{"compound": "β-Si3N4(0001) with 6.0 OH and 6.0 NH per nm²", "system": "reaction N-H* + Mo(NMe2)4 → N-Mo(NMe2)3* + HNMe2 (Mo(NMe2)4 = tetrakis(dimethylamido)molybdenum), 1.50 nm² cell, gas at 10 Pa", "method": "transition-state theory on ωB97M-V//r2SCAN+rVV10", "remark": "r2SCAN+rVV10 missed its lab check on sticking probabilities; a higher saddle may lie on the way; a structure isn't fully relaxed; an unconfirmed saddle; its electronic state is in doubt; other bonds change too; the product isn't quite the equation's; the slab has a lower form; with estimated vibrations", "log10 of net reaction events per site per second at 150 °C, disregarding competing reactions": -9.6, "log10 of net reaction events per site per second at 250 °C, disregarding competing reactions": -8.6, "log10 of net reaction events per site per second at 350 °C, disregarding competing reactions": -7.8, "log10 of net reaction events per site per second at 450 °C, disregarding competing reactions": -7.3}
{"compound": "amorphous SiO₂ film surface with an areal OH density of 4.1/nm²", "system": "reaction Mo(CO)6 → Mo(CO)5* + CO at a full inhibitor layer of HCOOH (bound by HCOOH + OH* → CHO2* + H2O; 4.1 per nm²), 1.45 nm² slab cell, gas phase at 10 Pa", "method": "transition-state theory on r2SCAN+rVV10", "remark": "not checked against measurements; an unconfirmed saddle; one patch of a glass that a learned potential made; the separated products may be too high; the slab has a lower form; with estimated vibrations", "log10 of net reaction events per site per second at 150 °C, disregarding competing reactions": -11.2, "log10 of net reaction events per site per second at 250 °C, disregarding competing reactions": -9.0, "log10 of net reaction events per site per second at 350 °C, disregarding competing reactions": -7.5}
{"compound": "Mo (110), bare", "system": "reaction C5H14NSi* + H2 → SiMe3(NMe2) + H* at a full inhibitor layer of (dimethylamino)trimethylsilane (bound by SiMe3(NMe2) → SiC5H14N* + ½ H2; 2.0 per nm²), 1.54 nm² slab cell, gas phase at 10 Pa", "method": "transition-state theory on r2SCAN+rVV10", "remark": "this method missed its lab check on layers' densities and losses; the loss may only thin the layer", "log10 of net reaction events per site per second at 150 °C, disregarding competing reactions": -3.1, "log10 of net reaction events per site per second at 250 °C, disregarding competing reactions": 0.2, "log10 of net reaction events per site per second at 350 °C, disregarding competing reactions": 2.2, "log10 of net reaction events per site per second at 450 °C, disregarding competing reactions": 2.6}
{"compound": "Si0.5Ge0.5(100), with OH on each dimer's Si and H on its Ge, on alternate sides of the row", "system": "reaction OH* + aniline → NHPh* + H2O, 1.22 nm² slab cell, gas phase at 10 Pa", "method": "transition-state theory on r2SCAN+rVV10", "remark": "this method missed its lab check on sticking probabilities; one random arrangement of the alloy; with estimated vibrations", "log10 of net reaction events per site per second at 150 °C, disregarding competing reactions": -11.6, "log10 of net reaction events per site per second at 250 °C, disregarding competing reactions": -9.7, "log10 of net reaction events per site per second at 350 °C, disregarding competing reactions": -8.3, "log10 of net reaction events per site per second at 450 °C, disregarding competing reactions": -7.3}
{"compound": "bare Pt(111)", "system": "reaction EtOH → OEt* + H* (by O-H scission; EtOH = ethanol), 1.07 nm² cell, gas at 10 Pa", "method": "transition-state theory on r2SCAN+rVV10", "remark": "this method missed its lab check on sticking probabilities; assumes that the H is carried off; its electronic state is in doubt; with estimated vibrations", "log10 of net reaction events per site per second at 150 °C, disregarding competing reactions": 1.3, "log10 of net reaction events per site per second at 250 °C, disregarding competing reactions": 1.0, "log10 of net reaction events per site per second at 350 °C, disregarding competing reactions": 0.9, "log10 of net reaction events per site per second at 450 °C, disregarding competing reactions": 0.8}
{"compound": "bare W(110)", "system": "reaction MoCl5 → MoCl4* + Cl* at a full inhibitor layer of dichlorodimethylsilane (bound by SiMe2Cl2 → SiC2H6* + 2 Cl*; 2.0 per nm²), 1.48 nm² cell, gas at 10 Pa", "method": "transition-state theory on r2SCAN+rVV10", "remark": "not checked against measurements; an unconfirmed saddle; the inhibitors move aside, over an unknown barrier; with estimated vibrations", "log10 of net reaction events per site per second at 250 °C, disregarding competing reactions": 4.1, "log10 of net reaction events per site per second at 400 °C, disregarding competing reactions": 4.1, "log10 of net reaction events per site per second at 550 °C, disregarding competing reactions": 4.0}
{"compound": "Ru (0001), bare", "system": "reaction [C4H7O]* + Hf(NMe2)4 → NMe2* + [C4H7O]Hf(NMe2)3* (Hf(NMe2)4 = tetrakis(dimethylamido)hafnium) at a full inhibitor layer of butanal (bound by butanal → C4H7O* + ½ H2; 3.8 per nm²), 1.57 nm² slab cell, gas phase at 10 Pa", "method": "transition-state theory on rev-vdW-DF2//r2SCAN+rVV10", "remark": "not checked against measurements; from a constrained structure, not a true saddle; the product can fall back, so it assumes a further step that takes 1 s; with estimated vibrations", "log10 of net reaction events per site per second at 150 °C, disregarding competing reactions": -19.8, "log10 of net reaction events per site per second at 250 °C, disregarding competing reactions": -19.8, "log10 of net reaction events per site per second at 350 °C, disregarding competing reactions": -19.8}
{"compound": "bare TiSi₂ (C54) (001)", "system": "reaction MoOF4 → MoF4* + O* (with further changes of bonds), 1.57 nm² slab cell, gas phase at 10 Pa", "method": "transition-state theory on optB88-vdW//r2SCAN+rVV10", "remark": "r2SCAN+rVV10 missed its lab check on sticking probabilities; a higher saddle may lie on the way; a lower path may exist; a lower, reacted state exists; a structure isn't fully relaxed; its electronic state is in doubt; other bonds change too; the slab has a lower form; with estimated vibrations", "log10 of net reaction events per site per second at 150 °C, disregarding competing reactions": 4.3, "log10 of net reaction events per site per second at 250 °C, disregarding competing reactions": 4.2, "log10 of net reaction events per site per second at 350 °C, disregarding competing reactions": 4.2, "log10 of net reaction events per site per second at 450 °C, disregarding competing reactions": 4.2}
{"compound": "amorphous HfO₂ film surface with an areal OH density of 6.7/nm²", "system": "reaction WF6 → WF5* + F*, 1.19 nm² slab cell, gas phase at 10 Pa", "method": "transition-state theory on HSE06-D3(BJ)//r2SCAN+rVV10", "remark": "r2SCAN+rVV10 missed its lab check on sticking probabilities; a higher saddle may lie on the way; includes a rearrangement of the surface; one patch of a glass that a learned potential made; other bonds change too; the product can fall back, so it assumes a further step that takes 1 s", "log10 of net reaction events per site per second at 150 °C, disregarding competing reactions": -1.8, "log10 of net reaction events per site per second at 250 °C, disregarding competing reactions": -1.4, "log10 of net reaction events per site per second at 350 °C, disregarding competing reactions": -1.1, "log10 of net reaction events per site per second at 450 °C, disregarding competing reactions": -0.8}
{"compound": "Si(100)-(2×1) with two H per dimer, one on each dimer atom", "system": "reaction Si-H* + MoO2Br2 → Si-Br* + MoHO2Br, 1.18 nm² slab cell, gas phase at 10 Pa", "method": "transition-state theory on HSE06-D3(BJ)//r2SCAN+rVV10", "remark": "r2SCAN+rVV10 missed its lab check on sticking probabilities; with estimated vibrations", "log10 of net reaction events per site per second at 150 °C, disregarding competing reactions": -4.9, "log10 of net reaction events per site per second at 250 °C, disregarding competing reactions": -4.2, "log10 of net reaction events per site per second at 350 °C, disregarding competing reactions": -3.7, "log10 of net reaction events per site per second at 450 °C, disregarding competing reactions": -3.3}
{"compound": "pristine TiN(100)", "system": "reaction [C4H9S]* + Mo(cht)(CO)3 → [C4H9S]Mo(cht)(CO)2* + CO (Mo(cht)(CO)3 = tricarbonyl(cycloheptatriene)molybdenum) at a full inhibitor layer of butanethiol (bound by BuSH → C4H9S* + ½ H2; 5.6 per nm²), less one molecule per cell,, 1.78 nm² slab cell, gas phase at 10 Pa", "method": "transition-state theory on r2SCAN+rVV10", "remark": "not checked against measurements; a higher saddle may lie on the way; a spectator ligand has slipped on or left its metal; from a constrained structure, not a true saddle; the reference layer relaxed to a lower form; the true top may be higher; with estimated vibrations", "log10 of net reaction events per site per second at 150 °C, disregarding competing reactions": -31.4, "log10 of net reaction events per site per second at 250 °C, disregarding competing reactions": -26.0, "log10 of net reaction events per site per second at 350 °C, disregarding competing reactions": -22.3}
{"compound": "amorphous TiO2 with 4.1 OH per nm²", "system": "reaction O-H* + Hf(NO3)4 → O-Hf(NO3)3* + HNO3, 1.46 nm² cell, gas at 10 Pa", "method": "transition-state theory on ωB97M-V//r2SCAN+rVV10", "remark": "r2SCAN+rVV10 missed its lab check on sticking probabilities; one patch of a glass that a learned potential made", "log10 of net reaction events per site per second at 150 °C, disregarding competing reactions": -0.4, "log10 of net reaction events per site per second at 250 °C, disregarding competing reactions": 3.2, "log10 of net reaction events per site per second at 350 °C, disregarding competing reactions": 3.5, "log10 of net reaction events per site per second at 450 °C, disregarding competing reactions": 3.3}
{"compound": "amorphous Ta₂O₅ film surface with an areal OH density of 4.7/nm²", "system": "reaction [C2H3O2]H* + Ru(EtCp)2 → [C2H3O2]Ru(EtCp)* + EtCpH (Ru(EtCp)2 = bis(ethylcyclopentadienyl)ruthenium) at a full inhibitor layer of acetic acid (bound by AcOH + OH* → C2H3O2* + H2O; 3.9 per nm²), 1.27 nm² slab cell, gas phase at 10 Pa", "method": "transition-state theory on r2SCAN+rVV10", "remark": "not checked against measurements; one patch of a glass that a learned potential made; the reference layer relaxed to a lower form; the slab has a lower form; with estimated vibrations", "log10 of net reaction events per site per second at 150 °C, disregarding competing reactions": -11.4, "log10 of net reaction events per site per second at 250 °C, disregarding competing reactions": -9.3, "log10 of net reaction events per site per second at 350 °C, disregarding competing reactions": -7.8}
{"compound": "amorphous Al2O3 with 7.2 OH per nm²", "system": "reaction O-H* + Ru(tmm)(CO)3 → O-Ru(CO)3(tmm·H)* (Ru(tmm)(CO)3 = tricarbonyl(trimethylenemethane)ruthenium) at a full inhibitor layer of acetylacetone (enol) (bound by Hacac + OH* → C5H7O2* + H2O; 3.6 per nm²), less one molecule per cell,, 1.11 nm² cell, gas at 10 Pa", "method": "transition-state theory on rev-vdW-DF2//r2SCAN+rVV10", "remark": "not checked against measurements; an unconfirmed saddle; one patch of a glass that a learned potential made; the product can fall back, so it assumes a further step that takes 1 s; the slab has a lower form; with estimated vibrations", "log10 of net reaction events per site per second at 150 °C, disregarding competing reactions": -21.6, "log10 of net reaction events per site per second at 250 °C, disregarding competing reactions": -20.2, "log10 of net reaction events per site per second at 350 °C, disregarding competing reactions": -19.2}
{"compound": "amorphous InGaZnO₄ film surface with an areal OH density of 6.9/nm²", "system": "reaction [C6H6N]* + HfCl4 → Cl* + [C6H6N]HfCl3 at a full inhibitor layer of aniline (bound by aniline + OH* → C6H6N* + H2O; 4.3 per nm²), less one molecule per cell,, 1.16 nm² slab cell, gas phase at 10 Pa", "method": "transition-state theory on HSE06-D3(BJ)//r2SCAN+rVV10", "remark": "not checked against measurements; from a constrained structure, not a true saddle; one patch of a glass that a learned potential made; the separated products may be too high; the slab has a lower form; with estimated vibrations", "log10 of net reaction events per site per second at 150 °C, disregarding competing reactions": -1.9, "log10 of net reaction events per site per second at 250 °C, disregarding competing reactions": 0.8, "log10 of net reaction events per site per second at 350 °C, disregarding competing reactions": 1.3}
{"compound": "AlN(0001), with NH2 on three in four of the top Al atoms and NH3 on the rest, carrying the product of Mo(CO)6 → Mo(CO)5* + CO", "system": "reaction Mo(CO)5* + H2 → Mo(CO)5(H2) (which leaves the surface), 1.00 nm² slab cell, gas phase at 10 Pa", "method": "transition-state theory on rev-vdW-DF2//r2SCAN+rVV10", "remark": "not checked against measurements; the polar slab has an unscreened field", "log10 of net reaction events per site per second at 150 °C, disregarding competing reactions": -6.0, "log10 of net reaction events per site per second at 250 °C, disregarding competing reactions": -4.0, "log10 of net reaction events per site per second at 350 °C, disregarding competing reactions": -2.6, "log10 of net reaction events per site per second at 450 °C, disregarding competing reactions": -1.6}
{"compound": "amorphous WO₃ slab with a surface OH density of 4.1 per nm², modeling the native oxide on tungsten", "system": "reaction O-H* + Hf(MeCp)2Me(OMe) → O-Hf(MeCp)2Me* + MeOH (Hf(MeCp)2Me(OMe) = methoxo(methyl)bis(methylcyclopentadienyl)hafnium), 1.46 nm² slab cell, gas phase at 10 Pa", "method": "transition-state theory on optB88-vdW//r2SCAN+rVV10", "remark": "r2SCAN+rVV10 missed its lab check on sticking probabilities; an upper limit; no saddle was found; one patch of a glass that a learned potential made", "log10 of net reaction events per site per second at 150 °C, disregarding competing reactions": 4.1, "log10 of net reaction events per site per second at 250 °C, disregarding competing reactions": 4.1, "log10 of net reaction events per site per second at 350 °C, disregarding competing reactions": 4.0, "log10 of net reaction events per site per second at 450 °C, disregarding competing reactions": 4.0}
{"compound": "bare tetragonal W2N(001), of the β-Mo2N type", "system": "reaction SiMe3(NMe2) → SiMe3* + NMe2* (SiMe3(NMe2) = (dimethylamino)trimethylsilane), 1.46 nm² cell, gas at 10 Pa", "method": "transition-state theory on r2SCAN+rVV10", "remark": "this method missed its lab check on sticking probabilities; a lower path may exist; a structure isn't fully relaxed; the product can fall back, so it assumes a further step that takes 1 s; the slab has a lower form; with estimated vibrations", "log10 of net reaction events per site per second at 150 °C, disregarding competing reactions": 2.1, "log10 of net reaction events per site per second at 250 °C, disregarding competing reactions": 1.4, "log10 of net reaction events per site per second at 350 °C, disregarding competing reactions": -0.9, "log10 of net reaction events per site per second at 450 °C, disregarding competing reactions": -3.1}
{"compound": "hydroxylated m-ZrO₂(-111) surface (4.5 bridging OH/nm²)", "system": "reaction [C6H5N]H* + Ru(EtCp)2 → [C6H5N]Ru(EtCp)* + EtCpH (Ru(EtCp)2 = bis(ethylcyclopentadienyl)ruthenium) at a full inhibitor layer of aniline (bound by aniline + OH* → C6H6N* + H2O; 2.3 per nm²), less one molecule per cell,, 1.33 nm² slab cell, gas phase at 10 Pa", "method": "transition-state theory on optB88-vdW//r2SCAN+rVV10", "remark": "not checked against measurements; with estimated vibrations", "log10 of net reaction events per site per second at 150 °C, disregarding competing reactions": -20.5, "log10 of net reaction events per site per second at 250 °C, disregarding competing reactions": -15.3, "log10 of net reaction events per site per second at 350 °C, disregarding competing reactions": -13.1}
{"compound": "Co native oxide surface model: wurtzite CoO(0001), 5.7 OH/nm², all bridging", "system": "reaction HfCl4 → HfCl3* + Cl* at a full inhibitor layer of aniline (bound by aniline + OH* → C6H6N* + H2O; 3.6 per nm²), 1.40 nm² slab cell, gas phase at 10 Pa", "method": "transition-state theory on HSE06-D3(BJ)//r2SCAN+rVV10", "remark": "not checked against measurements; from a constrained structure, not a true saddle; other bonds change too; the constraint may raise the top; with estimated vibrations", "log10 of net reaction events per site per second at 150 °C, disregarding competing reactions": 4.2, "log10 of net reaction events per site per second at 250 °C, disregarding competing reactions": 4.1, "log10 of net reaction events per site per second at 350 °C, disregarding competing reactions": 4.1}
{"compound": "Cu (111), bare", "system": "reaction Hf(NMe2)4 → Hf(NMe2)3* + NMe2* (Hf(NMe2)4 = tetrakis(dimethylamido)hafnium) at a full inhibitor layer of diethyl sulfide (bound by Et2S → C4H9S* + ½ H2; 2.7 per nm²), 1.48 nm² slab cell, gas phase at 10 Pa", "method": "transition-state theory on optB88-vdW//r2SCAN+rVV10", "remark": "not checked against measurements; a product has no bond to the surface, and might desorb; from a constrained structure, not a true saddle; the inhibitors move aside, over an unknown barrier; the product can fall back, so it assumes a further step that takes 1 s; with estimated vibrations", "log10 of net reaction events per site per second at 150 °C, disregarding competing reactions": -20.8, "log10 of net reaction events per site per second at 250 °C, disregarding competing reactions": -20.4, "log10 of net reaction events per site per second at 350 °C, disregarding competing reactions": -20.1}
{"compound": "hydrogen-terminated 4H-SiC(0001) surface with one H bonded to each topmost Si", "system": "reaction Si-H* + MoO2Cl2 → Si-(MoO2Cl2·H)*, 0.98 nm² slab cell, gas phase at 10 Pa", "method": "transition-state theory on ωB97M-V//r2SCAN+rVV10", "remark": "r2SCAN+rVV10 missed its lab check on sticking probabilities; on the hexagonally stacked one of this polytype's two terraces; the product can fall back, so it assumes a further step that takes 1 s", "log10 of net reaction events per site per second at 150 °C, disregarding competing reactions": -11.5, "log10 of net reaction events per site per second at 250 °C, disregarding competing reactions": -9.4, "log10 of net reaction events per site per second at 350 °C, disregarding competing reactions": -8.0, "log10 of net reaction events per site per second at 450 °C, disregarding competing reactions": -7.6}
{"compound": "Ir (111), bare", "system": "reaction aniline → C6H6N* + H* (by C-H scission), 1.02 nm² slab cell, gas phase at 10 Pa", "method": "transition-state theory on rev-vdW-DF2//r2SCAN+rVV10", "remark": "this method missed its lab check on sticking probabilities; assumes that the H is carried off; with estimated vibrations", "log10 of net reaction events per site per second at 150 °C, disregarding competing reactions": 0.3, "log10 of net reaction events per site per second at 250 °C, disregarding competing reactions": 3.0, "log10 of net reaction events per site per second at 350 °C, disregarding competing reactions": 4.2, "log10 of net reaction events per site per second at 450 °C, disregarding competing reactions": 4.3}